Calculations on ZnS (P3m1) with DFT (r2SCAN) yield a max. thickness-shear k² of 0.5 %, a largest thin-film piezoelectric coefficient e$_{31}$,f of 0.16 C/m2 and a highest piezoelectric harvester figure of merit of 0.3 GPa.

Calculations on C$_2$H$_9$Ag$_2$N$_2$S$_3$Sb (Pc) with r²SCAN+rVV10 and r²SCAN yield a max. thickness-shear k² of 2.6 %, a largest thin-film piezoelectric coefficient e$_{31}$,f of 0.21 C/m2 and a highest piezoelectric harvester figure of merit of 0.5 GPa.

Calculations on ScP$_3$O$_9$ (Cc) with DFT (r2SCAN) yield a max. thickness-shear k² of 0.4 %, a largest thin-film piezoelectric coefficient e$_{31}$,f of 0.18 C/m2 and a highest piezoelectric harvester figure of merit of 0.55 GPa.

Calculations on Ag$_5$AuF$_8$ (I-4) with DFT (r2SCAN) yield a max. thickness-shear k² of 5.3 %, a largest thin-film piezoelectric coefficient e$_{31}$,f of 0.37 C/m2 and a highest piezoelectric harvester figure of merit of 1.5 GPa.

With r²SCAN+U and HSE06, we obtain for melilite-type Ba$_2$FeGe$_2$O$_7$ a max. thickness-shear k² of 0.6 %, a largest thin-film piezoelectric coefficient e$_{31}$,f of 0.15 C/m2 and a highest piezoelectric harvester figure of merit of 0.3 GPa.

Calculations on hexagonal SrAl$_2$O$_4$ (P6$_3$) with DFT (r2SCAN) yield a max. thickness-shear k² of 0.1 %, a largest thin-film piezoelectric coefficient e$_{31}$,f of 0.10 C/m2 and a highest piezoelectric harvester figure of merit of 0.1 GPa.

Calculations on MgCdZn$_2$S$_4$ (I-42m) with DFT (r2SCAN) yield a max. thickness-shear k² of 2.6 %, a largest thin-film piezoelectric coefficient e$_{31}$,f of 0.26 C/m2 and a highest piezoelectric harvester figure of merit of 1.0 GPa.

With r²SCAN+rVV10 and r²SCAN, we obtain for AgMg2InSe4 (Cm) a max. thickness-shear k² of 6.0 %, a largest thin-film piezoelectric coefficient e$_{31}$,f of 0.38 C/m2 and a highest piezoelectric harvester figure of merit of 1.8 GPa.

Calculations on CuPtPS$_2$ (Cmc2$_1$) with DFT (r2SCAN) yield a max. thickness-shear k² of 0.5 %, a largest thin-film piezoelectric coefficient e$_{31}$,f of 0.48 C/m2 and a highest piezoelectric harvester figure of merit of 1.3 GPa.

With r²SCAN+rVV10 and r²SCAN, we obtain for BaSe2S (P-421m) a max. thickness-shear k² of 3.3 %, a largest thin-film piezoelectric coefficient e$_{31}$,f of 0.35 C/m2 and a highest piezoelectric harvester figure of merit of 1.3 GPa.

With DFT (r2SCAN), we obtain for chalcopyrite Ga$_{0.5}$Al$_{0.5}$N a max. thickness-shear k² of 1.4 %, a largest thin-film piezoelectric coefficient e$_{31}$,f of 0.44 C/m2 and a highest piezoelectric harvester figure of merit of 2.5 GPa.

With DFT (r2SCAN), we obtain for TiZnCu2S4 (I-42m) a max. thickness-shear k² of 0.1 %, a largest thin-film piezoelectric coefficient e$_{31}$,f of 0.15 C/m2 and a highest piezoelectric harvester figure of merit of 0.2 GPa.